Simulation summary

crystal & space group & system & method & remark & result & experiment \\
\hline
tetragonal GaInCu$_{2}$Te$_{4}$ & I$\bar{4}$2m, tetragonal & - & r2SCAN & doubtful & lattice contribution to the thermal conductivity normal to the c axis at 300 K 9.099 W/mK & - \\
trigonal ordered Ge$_{0.4375}$Si$_{0.5625}$ & P3m1, trigonal & - & r2SCAN & doubtful & lattice contribution to the thermal conductivity normal to the c axis at 300 K 79.16 W/mK & - \\
hexagonal ZnKSb & P6$_{3}$/mmc, hexagonal & - & PBEsol & doubtful & lattice contribution to the thermal conductivity normal to the c axis at 300 K 3.861 W/mK & - \\
wurtzite ZnS & P63mc & - & PBEsol & doubtful: two programs disagree under PBEsol & lattice contribution to the thermal conductivity normal to the c axis at 300 K 40.10 W/mK & ZnS (wurtzite, P63mc): thermal conductivity = 27 W/(m K) (in the basal plane) \\
Cd2SeS & P3m1 & 3 + 3 superlattice & PET-MAD-S 1.6+D3(BJ) (machine-learned potential) & - & lattice contribution to the thermal conductivity normal to the c axis at 300 K 4.682 W/mK & - \\
HfZrN2O & I4mm & - & PBEsol & doubtful & lattice contribution to the thermal conductivity normal to the c axis at 300 K 26.46 W/mK; c-axis κ$_{lat}$ at 300 K 12.23 W/mK & - \\
GaAlN2 & R-3m & - & PBEsol & doubtful: two programs disagree under PBEsol & lattice contribution to the thermal conductivity normal to the c axis at 300 K 18.25 W/mK & - \\
hexagonal LiO & P$\bar{6}$m2, hexagonal & at 4 GPa & r2SCAN & - & lattice contribution to the thermal conductivity normal to the c axis at 300 K 9.260 W/mK & - \\